First-principles data

a-SiO2/a-HfO2 (oxide layer: 50% Nb + 50% Tb) was studied in r²SCAN (remark: a learned potential made the glass), where its V_t shift equals -0.138 V, its added stack thickness Δt equals 2.98 Å and its E_form per cation w.r.t. crystalline oxide equals -0.126 eV. Within r²SCAN, a-SiO2/a-HfO2 (oxide layer: 75% V + 25% Mg) (remark: a learned potential made the glass) is found to have a V_t shift of -0.154 V, an added stack thickness Δt of 3.09 Å and an E_form per cation w.r.t. crystalline oxide of -0.192 eV. a-SiO2/a-HfO2 (oxide layer: 75% Ce + 25% Nd) was studied in r²SCAN (remark: a learned potential made the glass), where its V_t shift equals -0.556 V, its added stack thickness Δt equals 2.93 Å and its E_form per cation w.r.t. crystalline oxide equals 0.296 eV. Within r²SCAN, a-SiO2/a-HfO2 (oxide layer: 75% Pr + 25% Ta) (remark: a learned potential made the glass) is found to have a V_t shift of -0.330 V, an added stack thickness Δt of 2.88 Å and an E_form per cation w.r.t. crystalline oxide of -0.434 eV.